Formula; Symmetry; System; Functional; Remark; Result
gas-phase EI fragmentation pathway In(SH)3 + e⁻ → [In(SH)2]⁺ + SH + 2e⁻; -; -; r2SCAN-D4//ωB97X-D3(BJ); not checked against measurements; Eth (thermochemical, 0 K) 10.20 eV
formation of CO* and H* from HCO* on the Mo/N-terminated β-Mo2N(001) slab; -; -; rev-vdW-DF2; -; "C–H distance in the transition state, breaking bond 1.54 Å; imaginary frequency of the transition state (magnitude, rigid slab) 677 cm-1; transition-state net Bader charge of the adsorbate -1.15 e; ZPE(TS) − ZPE(reactant state) -0.11 eV"
TiSi2; Fddd; interstitial Zn; RPBE on r2SCAN geometries; not checked against measurements; solution energy of Zn relative to bulk Zn 2.84 eV
Al; Fm-3m; Cr on Al's site; r2SCAN + defect scattering theory; it's magnetic in only some functionals; residual resistivity per atomic percent in the dilute limit 4.11 μΩ cm per at.%
gaseous Re(NMe2)⁺; -; sextet, cation of: (dimethylamido)rhenium; PBE0-D3(BJ)//ωB97X-D3(BJ); a ground state's spin is unsure; electronic energy difference E(quartet) − E(sextet) 0.32 eV
step in which adsorbed CHICO and adsorbed O react to give adsorbed CICO and adsorbed OH on Ru(0001); -; -; rev-vdW-DF2; not checked against measurements; ΔrE for separately adsorbed species 4.20 eV
InGaZnO4 (R3m) with W on 25% of the Zn sites (3.1×10²¹ cm⁻³); -; crystal with Ga and Zn in separate layers, periodic array of neutral dopants, at the undoped r2SCAN lattice, site symmetry m, no spin-orbit coupling; TASK on r2SCAN geometries; "not checked against measurements; another form is close in energy, and other methods may prefer it; its carriers are neither clearly free nor bound; the valence band edge is ill-defined"; "calculated mean in-gap impurity-band position ⟨EIB⟩ − E_VBM (majority spin) 2.46 eV; calculated E_bottom(in-gap impurity band, majority spin) − EV 2.05 eV; calculated top of the majority-spin in-gap impurity band relative to the VBM 2.70 eV; fractional occupation of the majority-spin impurity band in the band gap 100 %; W contribution to the majority-spin impurity band in the band gap 73 %; contribution from the neighbours of W to the impurity band in the band gap (majority spin) 14 %"
OH-terminated m-HfO2(-111) (terminal OH: 2.3 nm⁻², bridging OH: 2.3 nm⁻²); -; Cl atom (bonded to Hf of the surface) of reacted HfCl4 (split into Cl3Hf (on Hf and O) and Cl (on Hf)), coverage 0.76 per nm²; r2SCAN ΔSCF on r2SCAN+rVV10 geometries; "its lab check passed, but had no case like this; other products may be lower"; Cl 2p3/2 BE (vs. E_vac of the adsorbate-free surface, one-point calibration to experiment) 202.56 eV